InAsS (space group P21/m), +1.6% uniaxial strain along [100] by PBEsol (remark: without LO-TO splitting) → maximum zone-center phonon frequency (no LO-TO splitting) 283 1/cm
Ti6ZnSn (space group Pm-3) by PET-OMAD-S (machine-learned potential) (remark: without LO-TO splitting) → maximum zone-center phonon frequency (no LO-TO splitting) 262 1/cm
PdPtSn2S8 (space group P-1), +3.6% biaxial strain in the (100) plane by PET-MAD-S 1.6+D3(BJ) (machine-learned potential) (remark: without LO-TO splitting) → maximum zone-center phonon frequency (no LO-TO splitting) 329 1/cm
Hf1 Ru2 Si2 (space group I4/mmm) by PET-OMat-S (machine-learned potential) (remark: without LO-TO splitting) → maximum zone-center phonon frequency (no LO-TO splitting) 495 1/cm
Ba1 Cu2 O2 (space group I41/amd), +4.5% [001]/[100] shear strain by PBEsol (remark: without LO-TO splitting) → maximum zone-center phonon frequency (no LO-TO splitting) 611 1/cm
C4 Hf1 Si2 W1 (space group P3m1) by PET-OMAD-S (machine-learned potential) (remark: without LO-TO splitting) → maximum zone-center phonon frequency (no LO-TO splitting) 766 1/cm
Ga2SeTe2 (space group Imm2), +3% biaxial strain in the (001) plane by r2SCAN (remark: without LO-TO splitting) → maximum zone-center phonon frequency (no LO-TO splitting) 257 1/cm
MgGeP2 (space group I-42d), +2.25% shear strain between [100] and [001] by PBEsol (remark: without LO-TO splitting) → maximum zone-center phonon frequency (no LO-TO splitting) 381 1/cm
Ge1 Ta1 Y1 (space group P4/nmm) by HSE06 (remark: without LO-TO splitting) → maximum zone-center phonon frequency (no LO-TO splitting) 213 1/cm
Cd1 Mn1 Te2 (space group Pmm2), in the CdZnTe2 lattice by r2SCAN (remark: without LO-TO splitting) → maximum zone-center phonon frequency (no LO-TO splitting) 212 1/cm
CdMgZnSSe2 (space group Cc), +1.5% uniaxial strain along [010] by r2SCAN (remark: without LO-TO splitting) → maximum zone-center phonon frequency (no LO-TO splitting) 334 1/cm
Pb2Sn2SeTe3 (space group R3m), +1% biaxial strain in the (0001) plane by PBEsol (remark: without LO-TO splitting) → maximum zone-center phonon frequency (no LO-TO splitting) 135 1/cm
Ge2 Mg1 Pd1 Sr1 (space group I-4m2) by HSE06 (remark: without LO-TO splitting) → maximum zone-center phonon frequency (no LO-TO splitting) 280 1/cm
Ge2 Ir2 La1 Mg1 (space group P-3m1) by SevenNet-l3i5 (machine-learned potential) (remark: without LO-TO splitting) → maximum zone-center phonon frequency (no LO-TO splitting) 244 1/cm
F6 Fe1 Li1 (space group R-3), +3.6% [0001]/[11-20] shear strain by PBEsol (remark: without LO-TO splitting) → maximum zone-center phonon frequency (no LO-TO splitting) 663 1/cm
Ag1 Cd2 In1 S4 (space group I-42m), -4.5% biaxial strain parallel to (001) by r²SCAN+D3(BJ)-ATM (remark: without LO-TO splitting) → maximum zone-center phonon frequency (no LO-TO splitting) 329 1/cm
SrI2 (space group P-62m), on the lattice of BaI2 by PBEsol (remark: without LO-TO splitting) → maximum zone-center phonon frequency (no LO-TO splitting) 95 1/cm
Ca1 O16 W4 Zn3 (space group P2) by r2SCAN (remark: without LO-TO splitting) → maximum zone-center phonon frequency (no LO-TO splitting) 908 1/cm
Au2 K1 Na1 Te2 (space group Amm2) by r2SCAN (remark: without LO-TO splitting) → maximum zone-center phonon frequency (no LO-TO splitting) 191 1/cm
Y2BiO2 (space group I4/mmm) by SevenNet-l3i5 (machine-learned potential) (remark: without LO-TO splitting) → maximum zone-center phonon frequency (no LO-TO splitting) 493 1/cm
ordered GaP0.5Sb0.5 (space group Cm), in the Ga2AsSb lattice by PET-OMAD-S (machine-learned potential) (remark: without LO-TO splitting) → maximum zone-center phonon frequency (no LO-TO splitting) 316 1/cm
Ag3 Hg2 (space group C2/m) by PBEsol (remark: without LO-TO splitting) → maximum zone-center phonon frequency (no LO-TO splitting) 130 1/cm
MoPt2-type WPt2, +3% biaxial strain parallel to (001) by HSE12 (remark: without LO-TO splitting) → maximum zone-center phonon frequency (no LO-TO splitting) 196 1/cm
Ta5Pd2 (space group I4/mmm), +0.8% biaxial strain in the (001) plane by PBEsol (remark: without LO-TO splitting) → maximum zone-center phonon frequency (no LO-TO splitting) 188 1/cm
Se1 Ti2 (space group P63/mmc), -1.2% biaxial strain parallel to (0001) by HSE06 (remark: without LO-TO splitting) → maximum zone-center phonon frequency (no LO-TO splitting) 351 1/cm
Fe1 Ge1 Ru1 Ti1 (space group F-43m), +1.5% [001] uniaxial strain by HSE06 (remark: without LO-TO splitting) → maximum zone-center phonon frequency (no LO-TO splitting) 287 1/cm
As1 Ba1 Pt2 (space group I-42d), -2% [110] uniaxial strain by PET-OMat-S (machine-learned potential) (remark: without LO-TO splitting) → maximum zone-center phonon frequency (no LO-TO splitting) 306 1/cm
InGa6P7 (space group R3m) by PBEsol (remark: without LO-TO splitting) → maximum zone-center phonon frequency (no LO-TO splitting) 385 1/cm
RbPbIrH6 (space group P3m1), on the lattice of CsPbIrH6 by PBEsol (remark: without LO-TO splitting) → maximum zone-center phonon frequency (no LO-TO splitting) 2011 1/cm
La1 Os1 Si3 (space group I4mm), -2% biaxial strain parallel to (001) by r2SCAN (remark: without LO-TO splitting) → maximum zone-center phonon frequency (no LO-TO splitting) 408 1/cm
Cu3 S2 (space group R32), in the Pd3S2 lattice by HISS (remark: without LO-TO splitting) → maximum zone-center phonon frequency (no LO-TO splitting) 251 1/cm
D019 MoRh3 (space group P63/mmc) by PBEsol (remark: without LO-TO splitting) → maximum zone-center phonon frequency (no LO-TO splitting) 244 1/cm